Computed values

tetragonal Ni2CoY3 (P4/mmm) by PBEsol+SOC → net magnetic moment 0.08 μB/atom
cubic silver tetracyanoborate (AgBC4N4) (P-43m), +1.5% strain applied along the [111] axis by HSE06 hybrid DFT → calculated band gap 5.98 eV
Mg2LaSi2 (P4/mmm) by DFT (PBEsol) → density of states within about 0.2 eV of the Fermi level 0.345 states/eV per atom, Drude plasma energy (mean over directions) 3.830 eV, Drude plasma energy (in the basal plane) 4.226 eV, resistivity times mean free path, ρλ (mean over directions) 22.01 10⁻¹⁶ Ω m², resistivity times mean free path, ρλ (in the basal plane) 18.35 10⁻¹⁶ Ω m²
hexagonal GaPdBa (P-6m2) by SevenNet-l3i5 (machine-learned potential) → volume 28.3 Å³/atom
rhombohedral TiYN2 (R-3m) by DFT (PBEsol) (remark: without LO-TO splitting) → highest zone-center phonon frequency 592 cm-1
orthorhombic Li2Na4PSb (Amm2) by optB88-vdW → volume 24.1 Å³/atom
trigonal Co6N (P-31m) by HSE06 hybrid DFT (remark: without LO-TO splitting) → highest zone-center phonon frequency 574 cm-1
monoclinic SnPdSe4 (C2/m) by r2SCAN+D3(BJ) (remark: without LO-TO splitting) → highest zone-center phonon frequency 250 cm-1
Mg3InGe8 (R-3m) by MACE-MPA-0 (machine-learned potential) → formation energy 0.01 eV/atom
orthorhombic platinum diboride (PtB2) (Pmmn) by HSE06 hybrid DFT → density of states within about 0.2 eV of the Fermi level 0.246 states/eV per atom
BeZn4S2Se3 (R3m) by MACE-MPA-0 (machine-learned potential) → formation energy -0.73 eV/atom
triclinic CdZnMgGe3As6 (P1) by optB86b-vdW → density of states within about 0.4 eV of the Fermi level 0.172 states/eV per atom